Simulation summary

According to r²SCAN, Ba4MgAl (space group P4/mmm) has an average DOS within approximately ±0.2 eV of the Fermi level of 0.780 states/eV per atom.
At the HSE level, Mg2GaBiO6 (space group R3) (-4.5% biaxial strain in the (10-10) plane) shows a calculated E_gap of 3.06 eV.